DFT results

HfO2 [Pca21], Al on Hf's site, charge +1, spin 1, about C1 symmetry, nucleus: O with 1 Al at 1.95 Å and 2 Hf at 2.05 to 2.20 Å, 2.42 Å from the atom with the most spin
functional: r²SCAN on HSE06 geometries
remark: a lower, rearranged state exists; the electron may be partly the host's own
quadrupole coupling eQVzz/h of ¹⁷O: -1.80 MHz
net spin on the atom (in its Voronoi cell): 0.191 electrons

α-quartz SiO2, As–Al complex (As_Si–Al_Si), charge -1, spin 1/2, about C1 symmetry, nucleus: O with 1 Si at 1.61 Å and 1 As at 1.84 Å, 1.84 Å from the atom with the most spin
functional: r²SCAN on HSE06 geometries
remark: this charge is never the stable one
quadrupole coupling eQVzz/h of ¹⁷O: -5.58 MHz
net spin on the atom (in its Voronoi cell): 0.218 electrons